DFT results

formula, case, functional, remark, energy cost of dividing into two surface-bound clusters with 3 and 2 atoms [eV]
RuO2(110)-supported Co_5 cluster (bare support), "lowest-energy structure found, unreacted with the surface", r2SCAN+rVV10, this method missed its lab check; rests on an intact structure that is metastable against reacting with the surface; the slab's magnetism may be an artefact, 1.40
5-atom Cu cluster on bare bixbyite In2O3(111), "lowest-energy structure found, unreacted with the surface", r2SCAN+rVV10, this method missed its lab check; rests on an intact structure that is metastable against reacting with the surface, 0.78